Simulation summary

Crystal  Case  Method  Remark  Trap energy ET − EV for the +1/0 transition, with respect to the a-In₂O₃ valence band [eV]
an O vacancy near the interface of amorphous HfO2 on amorphous In2O3  0.6 Å into the amorphous In2O3 from interface 1  DFT (r2SCAN)  one site in one model; one charge is only metastable; the glass itself may hold the carrier; the same calculation in HSE06 missed its lab check  1.18